At the r²SCAN+rVV10 level, an O atom (in C8H10O2Ru; bonded to C, and to 2 W of the surface) of the adsorbed product of the step Ru(dmbd)(CO)3 → Ru(dmbd)(CO)2* + CO* (dmbd = 2,3-dimethylbutadiene) on uncovered (110) face of tungsten (adsorbed at a surface density of 0.88 × 10¹⁴ per cm²) (remark: the product may have lower forms) shows a d(O–C) of 1.36 Å, a shortest adsorbate–surface O–W distance of 2.15 Å, a maximum bond length r_max(O–W_surf) of 2.24 Å and a z − z(top heavy atom of the adsorbate-free surface) of 1.7 Å.
According to PBEsol on r²SCAN geometries, an extra Co atom in amorphous Si2N2O (charge +1, Fermi level at mid-gap, mean over cells' lowest sites) (remark: not checked against measurements; a learned potential made the glass; the guest binds to a flaw of the glass in some cells) has an insertion energy relative to bulk Co of 2.68 eV and a solution energy relative to a free cobalt atom of -3.14 eV.
At the r²SCAN-D4/SMD//B3LYP-D4 level, the aqueous cleavage of the Si-C bond of Si(CH2SiH3)2F-CH2SiH3 (a cluster model of SiC or SiCO) by F⁻ (3 further explicit waters, etchant at 1 mol/L, associative path) (remark: this method missed its lab check; the change with temperature is unreliable) shows a log10(k_Eyring/s⁻¹) per bond at 80 °C with 1 mol/L etchant of -11.0.
At the DD-RSH-CAM level, Co on Sc's site in ScAl7N8 in Cm (an ordered alloy) (remark: this method missed its lab check on levels) shows a zero-phonon line for electron capture in charge state 0 of 3.30 eV, a lattice relaxation energy for electron capture by the 0 charge state of 0.74 eV, a mean energy of the phonons coupled to electron capture by a center of charge 0 of 91 meV, a lower bound on the Huang–Rhys factor S for electron capture in charge state 0 of 8.2, a classical nonradiative multiphonon (NMP) barrier for electron capture in charge state 0 of 2.22 eV and a peak photon energy emitted if electron capture by the 0 charge state is radiative of 2.56 eV.
According to transition-state theory on HSE06-D3(BJ)//r²SCAN+rVV10, the reaction MoCl5 → MoCl4* + Cl* at a full inhibitor layer of acetic acid (bound by AcOH + OH* → C2H3O2* + H2O; 4.5 per nm²) on hydroxylated m-ZrO2(-111) surface (4.5 bridging OH/nm²) (10 Pa gas pressure, 1.33 nm² cell) (remark: not checked against measurements; a higher saddle may lie on the way; a surface atom is drawn up, over an unknown barrier; an unconfirmed saddle; other bonds change too; with estimated vibrations) has a base-10 logarithm of the reverse rate coefficient in s⁻¹ at 400 °C of -4.8.
At the HSE06 on r²SCAN geometries level, an O atom (bonded to 3 In and 1 Ga; 3.98 Å from the defect) at interstitial H (charge -1; as H on metal; nearest metals Zn at 1.7 Å, In at 1.9 Å, Zn at 2.4 Å, In at 3.1 Å and Ga at 3.5 Å) in InGaZnO4 in the amorphous state (remark: such values missed their lab check; a learned potential made the glass; usually not the lowest form at this charge) shows an electric quadrupole coupling constant C_Q of the O-17 nucleus of -2.64 MHz.
At the r²SCAN level, hydrogen interstitial in an ruthenium(0001)/amorphous HfO2/ruthenium(0001) stack (1.1 Å from the terminating plane of the electrode at interface 1, density per area 10.5×10¹³ cm⁻²) (remark: one site in one model) shows a number of electrons transferred from the defect to the electrode (Bader) of -0.24, a nearest-neighbor distance of the H atom, to Ru of 1.84 Å and a qB(H), the net Bader charge of -0.26 e.
According to B2GP-PLYP-D3(BJ)//ωB97X-D3(BJ), the gas-phase ion-pair formation e⁻ + TiCpBr → TiBr⁺ + Cp⁻ + e⁻ (remark: not checked against measurements) has a thermochemical threshold at 0 K of 9.83 eV.
At the rev-vdW-DF2 level, the band of the antisymmetric Si-Cl stretch of Cl bonded to Si (2 modes per cell) at the reacting site after the step SiHCl3(g) → SiCl3* + H* (at the two atoms of one dimer (bare Si and bare Si)) on clean Si(001)-2×1 (2.4 nm² cell) (remark: the product may have lower forms) shows a d_avg of the bonds involved in the stretching mode of 2.068 Å.
At the ωB97M-V//ωB97X-D3(BJ) level, the gas-phase dissociative electron attachment e⁻ + P(tBu) → P⁻ + tBu (remark: not checked against measurements) shows a thermochemical threshold at 0 K of 1.65 eV.
According to TASK, an O vacancy near the interface of HfO2/SiO2 on Si0.5Ge0.5(001) strained to Si (2.2 Å into the amorphous SiO2 from interface 1, the upper (001) face of Si0.5Ge0.5 against SiO2, at a site bonded to 2 Si) (remark: one site in one model; shallow levels aren't counted) has a q (E_VBM ≤ EF ≤ E_CBM, Si0.5Ge0.5) of 0.00 e.
According to r²SCAN+rVV10//rev-vdW-DF2, the bond-breaking step N2H4* → NH2NH* + hydrogen adatom on iridium (111) with a preadsorbed NH density of 3.9 nm⁻² (1.03 nm² cell) (remark: the same calculation in rev-vdW-DF2 missed its lab check on clean surfaces' barriers; the layer has a lower arrangement that the search missed; the search may have missed a lower arrangement of the layer; any barrier to entering the layer is left out) has a TS energy vs. gas-phase reactant of -0.77 eV.
According to ωB97M-V/C-PCM//B3LYP-D4, the aqueous cleavage of the Si-O bond of Si(OSiH3)(OH)2-OH (a cluster model of SiO2) by HF2⁻ (3 further explicit waters, etchant at 1 mol/L, associative path) (remark: this method missed its lab check) has a G(reactant complex) − G(separated reactants) at 25 °C of 3.0 kJ/mol, a ΔG_TS1 referenced to the separate reactants (Si–F bond making and H transfer, T = 25 °C) of 47.9 kJ/mol, a Gibbs free energy of the first intermediate (adduct) relative to the separated reactants at 25 °C of 28.9 kJ/mol, a ΔG(separated reactants → TS2) at 25 °C with 2 H transfers in TS2 of 40.0 kJ/mol, a Gibbs free energy of the second intermediate (adduct) relative to the separated reactants at 25 °C of 24.6 kJ/mol and a ΔG(TS3, Si–O cleavage) vs. separated reactants at 25 °C of 29.1 kJ/mol.
According to GGA-PBEsol, anatase TiO2:N,H (1 N replacing O, 1 interstitial H, 16-formula-unit cell) (configuration: lowest-energy found, stress: none, space group: Pm) (remark: not checked against measurements) has a lowest zone-centre optical mode frequency (49-atom cell, LO–TO splitting neglected) of 67 cm-1 and an ω_max(Γ) (optical modes, 49-atom cell, no LO-TO splitting) of 3220 cm-1.
According to r²SCAN-D4//ωB97X-D3(BJ), gaseous SiF4(NHMe2) (name: (dimethylamine)tetrafluorosilicon) (remark: not checked against measurements; the ion is at best metastable) has a vertical detachment energy of the anion (weakly bound fragments) of 2.69 eV.
At the HISS level, an interstitial Co atom (Co_i) in alpha-Al2O3 (total magnetic moment 3 μB for q = +2 and 2 μB for q = +1) (remark: this method missed its lab check) shows an E(2+/1+) - E_VBM of 4.23 eV and an E_CBM - E(2+/1+) of 5.22 eV.
At the r²SCAN on HSE06 geometries level, an interstitial H atom (H_i) in HfO4Zr in #7 (polar orthorhombic phase, Hf and Zr in alternate (001) planes, charge 0, spin 1/2, about C1 symmetry, nucleus: Zr with 7 O at 2.10 to 2.29 Å and 1 H at 2.56 Å, with the most spin) (remark: not checked against measurements; this charge is never the stable one) shows a ⁹¹Zr quadrupole coupling constant CQ of 27.0 MHz.
At the HSE level, a three-coordinated Si dangling-bond site (all three neighbours Si) near the interface of HfO2/SiO2 on a Si(001) substrate (0.4 Å into the Si from interface 1, the upper (001) face of Si against SiO2, total charge +1, reaction: Si-H → bare Si + H in a nearby bond) (remark: one path at one site in one model; the products have a lower arrangement; this method missed its lab check) shows a reverse barrier of 0.64 eV.
According to harmonic transition-state theory on rev-vdW-DF2, the dissociation of SiH3N(C(CH3)(NCH3))(CH3)* into Me-amd* and SiH3* on Ru/Si-terminated RuSi(110) (CsCl structure) (Me-amd: N,N'-dimethylacetamidinate) (remark: this method missed its lab check on barriers; it probably has a faster way to split) has a log₁₀ of the forward rate constant kf (s⁻¹) at 200 °C of 5.5, a log₁₀ of the forward rate constant kf (s⁻¹) at 300 °C of 6.7, a log₁₀ of the forward rate constant kf (s⁻¹) at 400 °C of 7.6, a log10 of the reverse rate coefficient in s⁻¹ per surface site at 300 °C, for unit coverages of the reacting species of 4.9 and a log10 of the probability of reaction per surface impingement from the gas at 300 °C of 0.0.
At the rev-vdW-DF2 level, substitutional Zn on one Al site 5.4 Å below the Al-terminated Al3Ti(110) surface shows a perpendicular height of zinc measured from the outermost atoms of the clean surface of -5.37 Å, a displacement Δr of Zn from its nominal lattice site of 0.01 Å, a nearest Zn–Al separation of 2.68 Å, a nearest Zn–Ti separation of 2.87 Å, a net Bader charge of Zn of -0.84 e and a largest shift in a host atom's position of 0.04 Å.
At the RPBE on r²SCAN+rVV10 geometries level, a single In atom on freestanding graphene with a double vacancy (remark: not checked against measurements; a trap on the path costs more to leave; leaving the opening costs more) shows a trans-sheet penetration energy barrier measured from the as-landed position of 1.20 eV.
At the rev-vdW-DF2 level, atomic O adsorbed on Ru(0001) precovered with 1.3 chd per nm² (1.59 nm² cell, chd: 1,3-cyclohexadiene) (remark: the search may have missed a lower arrangement of the layer) shows a smallest bond length between O of the adsorbate and Ru of the surface of 2.00 Å.
At the optB88-vdW on rev-vdW-DF2 geometries level, an ordered monolayer of the amine C8H19N (R-NH2 → RNH2*, R = octyl) on (001) face of bare monoclinic HfO2 (remark: this kind of calculation missed its lab check; at one density or more, includes a rearrangement of the surface) shows a grafting density σ with the lower energy per molecule (tested at 2.53 and 3.79) of 2.53 molecules/nm².
According to DD-RSH-CAM, an interstitial Pd atom (Pd_i) in α-N4Si3 (remark: a lower state may be missing; this method missed its lab check on levels) has a full width at half maximum of the emission band at room temperature for electron capture at charge +1 of 0.64 eV.